Compound, Symmetry, Theory, Result
Ta2VRh, "P4/mmm, #123", AM05, DOS within ~0.2 eV of EF 0.854 states/eV per atom; mean Fermi speed 3.400 10⁵ m/s
TaW4Ti, "Cmm2, #35", GGA-PBEsol, DOS within ~0.2 eV of EF 0.844 states/eV per atom; shear modulus (VRH average) 103.4 GPa; polycrystalline Young's modulus (Hill) 272.9 GPa; intraband plasma frequency ωp (isotropic average) 5.697 eV; (ρλ)_avg over directions 8.690 10⁻¹⁶ Ω m²; VRH Poisson's ratio 0.320